Calculated properties

Compound  Space group  System  Method  Mean atomic volume [Å³ per atom]
Al$_3$NPAs  Imm2, No. 44  under uniaxial strain of +1% in the [010] direction  r2SCAN  17
Ti$_2$RuSi$_2$  Immm, No. 71  (001) biaxial strain, ε = +1.6%  HSE06  15